r²SCAN+rVV10 gives La$_3$AlO in Pm$\bar{3}$m a mean atomic volume of 25.3 Å³/atom.
DFT-r2SCAN gives Ta2V3Mo4 in C2/m a mean atomic volume of 15.3 Å³/atom.
DFT-r2SCAN predicts that BaAuGe in P$\bar{6}$m2 has a mean atomic volume of 28.2 Å³/atom.
DFT-r2SCAN predicts that Rb$_3$Pa$_2$H$_2$O$_5$ in I4/mmm has a mean atomic volume of 19.3 Å³/atom.
DFT-r2SCAN predicts that BaPdPtAl$_5$ in Imm2 has a mean atomic volume of 19.9 Å³/atom.
r²SCAN+rVV10 gives TaPdTe$_2$ in P2$_1$/c a mean atomic volume of 24.4 Å³/atom.
r²SCAN+rVV10 predicts that BaRh2Bi2 in P21/m has a mean atomic volume of 24.7 Å³/atom.
DFT-r2SCAN predicts that Ca$_7$Ga$_3$N$_2$ in Cmmm has a mean atomic volume of 23.1 Å³/atom.